DFT results

[r²SCAN] BaAuP (space group I-4m2) (remark: without LO-TO splitting): highest phonon wavenumber at q = 0 (without LO–TO splitting) = 293 cm^-1